RPBE on rescaled rev-vdW-DF2 geometries run on Ta_Rh defect 1.8 Å below the Rh(100) surface (remark: the same calculation in rev-vdW-DF2 missed its lab check on pure metals) finished: reaction energy ΔE for host + Ta(s) → Ta-substituted host + Rh(s) = -2.39 eV, energy change on moving the impurity to this site from an equivalent site 3.7 Å below the surface = -0.53 eV
r²SCAN+rVV10 on rescaled rev-vdW-DF2 geometries run on one Ru atom filling a single Ir vacancy 3.5 Å beneath the Si-terminated (011) facet of IrSi, lattice parameters b < a < c (remark: the same calculation in rev-vdW-DF2 missed its lab check on pure metals) finished: reaction energy ΔE for host + Ru(s) → Ru-substituted host + Ir(s) = 0.38 eV
RPBE on rescaled rev-vdW-DF2 geometries run on As in place of one Rh atom 0.5 Å below the Si-terminated MnP-type RhSi(011) surface, axes b < a < c, As relaxes off the site (remark: the same calculation in rev-vdW-DF2 missed its lab check on pure metals; metastable, as the impurity lies lower away from the site) finished: substitutional impurity formation energy (μ_As set by gaseous AsH3 minus 3/2 H2, μ_Rh by bulk solid Rh) = 1.30 eV
rev-vdW-DF2 run on Ni/Si-terminated NiSi(111) with one Ni atom 0.3 Å below the surface replaced by Mg, off-site relaxation of Mg, indices for a cell with b < a < c (remark: this method missed its lab check on pure metals) finished: incorporation energy of Mg in place of Ni with respect to crystalline Mg and ferromagnetic crystalline Ni = 0.60 eV, energy change on moving the impurity to this site from an equivalent site 4.0 Å below the surface = -1.84 eV
BEEF-vdW on rescaled rev-vdW-DF2 geometries run on C_Sc defect 0.2 Å beneath the Al/Sc-terminated (111) surface of Al3Sc, C moves off-site on relaxation (remark: the same calculation in rev-vdW-DF2 missed its lab check on pure metals; metastable, as a structure with a displaced host atom lies lower) finished: reaction energy for C substitution on the Sc site, consuming CH4(g) and producing 2 H2(g) and Sc(s) = 4.24 eV, energy change on moving the impurity to this site from an equivalent site 4.9 Å below the surface = -0.52 eV
r²SCAN+rVV10 on rescaled rev-vdW-DF2 geometries run on Al/Ir-terminated IrAl(110) with one Al atom 2.2 Å below the surface replaced by P (remark: the same calculation in rev-vdW-DF2 missed its lab check on pure metals) finished: substitutional impurity formation energy (μ_P set by gaseous PH3 minus 3/2 H2, μ_Al by bulk solid Al) = 2.04 eV, energy change on moving the impurity to this site from an equivalent site 4.4 Å below the surface = -0.88 eV
BEEF-vdW on rescaled rev-vdW-DF2 geometries run on Si-terminated PtSi(011) slab with S substituted at one Si site 1.9 Å below the surface, lattice parameters b < a < c (remark: the same calculation in rev-vdW-DF2 missed its lab check on pure metals; metastable, as a structure with a displaced host atom lies over 1 eV lower) finished: S_Si defect formation energy with chemical potentials from gas-phase H2S minus H2 for S and the elemental solid for Si = 1.58 eV, energy change on moving the impurity to this site from an equivalent site 5.1 Å below the surface = -0.28 eV
r²SCAN+rVV10 on rescaled rev-vdW-DF2 geometries run on Si-terminated NbSi2(10-12) slab with Ge substituted at one Si site 1.9 Å below the surface (remark: the same calculation in rev-vdW-DF2 missed its lab check on pure metals) finished: reaction energy ΔE for host + Ge(s) → Ge-substituted host + Si(s) = 0.47 eV, energy change on moving the impurity to this site from an equivalent site 4.1 Å below the surface = 0.09 eV